First-principles data

[PBEsol ΔSCF on r2SCAN+rVV10 geometries] (101) surface of α-cristobalite SiO2 with Si-CH3 groups at a coverage of 4.9 nm⁻², C atom (in C2H6N; bonded to 3 H and N; 0.2 Å above the adsorbate-free surface's top heavy atom; one of 2 alike) of reacted Sn(NMe2)4 (split into C7H21N3Sn (with CH3 from the slab, with no bond to the surface) and C2H6N (on Si)), coverage 0.61 per nm² (remark: its lab check passed, but had no case like this; other products may be lower): C 1s BE (vs. E_vac of the adsorbate-free surface, one-point calibration to experiment) = 289.95 eV
[r2SCAN ΔSCF on r2SCAN+rVV10 geometries] (2×2)-O/Ru(0001) (0.25 ML, hcp hollow), C atom (bonded to H, 2 C and Ru; one of 4 alike) of intact adsorbed tricarbonyl(1,3-cyclohexadiene)ruthenium, coverage 0.99 per nm² (remark: its lab check passed, but had no case like this): binding energy of the C 1s photoemission line (zero at the Fermi level, calibrated using one measured line) = 283.91 eV
[HSE06 ΔSCF on r2SCAN+rVV10 geometries] HfO2 (amorphous, 6.7 surface OH per nm²), C atom (bonded to 3 H and C; the lower in binding energy of 2 such) of intact adsorbed iPrOH, coverage 0.84 per nm² (remark: its lab check passed, but had no case like this; one small patch, and a learned potential made the glass): C 1s BE (vs. E_vac of the adsorbate-free surface, one-point calibration to experiment) = 289.57 eV
[r2SCAN ΔSCF on r2SCAN+rVV10 geometries] bare α-Al2O3(0001), C atom (bonded to 3 H and N; one of 2 alike) of intact adsorbed HNMe2, coverage 0.73 per nm²: C 1s BE (vs. E_vac of the adsorbate-free surface, one-point calibration to experiment) = 291.72 eV